Within PBEsol on r²SCAN+rVV10 geometries, (B, Ta) co-doped rutile TiO2 with 1 B and 1 Ta on Ti sites in 8 formula units (lowest-energy arrangement identified, zero stress, space group P1, ideal rutile cell setting with a ≤ b) (remark: not checked against measurements) is found to have an average a-axis dynamical effective charge of boron of 3.24 e, a mean Born effective charge Z*bb of B of 1.56 e, a Born effective charge along c averaged over all B ions of 3.82 e, an average a-axis dynamical effective charge of oxygen of -2.74 e, a mean Born effective charge Z*bb of O of -2.78 e and a Born effective charge along c averaged over all O ions of -3.33 e.